DFT results

Compound  System  Method  Remark  Shift in mean XPS binding energy difference (O 1s − In 3d), referenced to crystalline In₂O₃ [eV]  Shift of the average ΔBE (O 1s − Ga 2p) from its value in crystalline β-Ga₂O₃ [eV]  Shift in mean XPS binding energy difference (O 1s − Zn 2p), referenced to crystalline ZnO [eV]
amorphous InGaZnO_x (In/Ga/Zn molar ratio 3/1/1)  quenched, defect-free, sample ID 8  LAK ΔSCF on r2SCAN geometries  such values missed their lab check; a learned potential made the glass  -0.02  -0.42  -0.38